According to r²SCAN, YFeAl11 [C2/m] has a max. atomic-sphere spin moment m_s of 1.71 μ_B. At the r²SCAN level, AuInPd6 [C2/m, #12] shows a ⟨ε_2^inter⟩ (800–2500 nm) of 37.